1. tetragonal MgCd$_4$Se$_5$(210) slab in I$\bar{4}$, No. 82: r2SCAN+rVV10 surface energy σ 0.51 J m⁻²
2. tetragonal Mg$_5$Te$_4$S(100) slab in I$\bar{4}$m2, No. 119: r2SCAN+rVV10 surface energy σ 0.49 J m⁻²
3. rhombohedral Sr$_4$Ga$_6$O$_{12}$(O$_2$) in R3, No. 146, (11$\bar{2}$0) surface: r²SCAN (remark: may be polar) surface energy σ 1.12 J m⁻²
4. cubic LiAuAl(110) slab in F$\bar{4}$3m, No. 216: r²SCAN (remark: perhaps lowered by a distortion) surface energy σ 0.59 J m⁻²